Computed values

compound & symmetry & system & method & remark & surface energy [J/m2] \\
\hline
Sr2PbO4-type manganese(II) orthogermanate(010) surface & - & 9.3 Å slab & r2SCAN meta-GGA & not the ground state & 1.14 \\
YPt2In & P21/m & (100) surface, 10.5 Å film & MS-B86bl & doubtful: it includes the strain energy of another functional's geometry & 0.85 \\
CuS2 & R-3m & (11-20) surface, 12.7 Å film & r²SCAN+D3(BJ)-ATM & - & 0.67 \\
SrAgAl2Si(010) surface & Imm2 & 4.4 Å slab & HSE12s & doubtful: it includes the strain energy of another functional's geometry & 0.88 \\
IrF3 & R-3c & (11-20) surface, 9.9 Å film & HISS+SOC & doubtful: it includes the strain energy of another functional's geometry & 1.31 \\
LaPd5Ag2(100) surface & I4/mmm & 10.4 Å slab & MACE-MPA-0 (machine-learned potential) & - & 1.11 \\
Y8Al & I4/mmm & (101) surface, 8.7 Å film & DFT (PBEsol) & - & 1.16 \\
IrAl6Si2(10-10) surface & P-62m & 17.3 Å slab & r2SCAN meta-GGA & - & 0.84 \\
RbAlSbH(11-20) surface & R3m & 13.1 Å slab & DFT-LDA & doubtful: it includes the strain energy of another functional's geometry & 0.43 \\
Mn2As (dimanganese arsenide) & F-43m & (110)-oriented surface, 5.8 Å slab & DFT-LDA & doubtful: it includes the strain energy of another functional's geometry & 2.24 \\
GaAl2As3(100) surface & Pmn21 & 6.0 Å slab & optB86b-vdW & doubtful: it includes the strain energy of another functional's geometry & 0.91 \\
ZrTiN & C2/m & (010) surface, 9.5 Å film & r2SCAN meta-GGA & - & 2.32 \\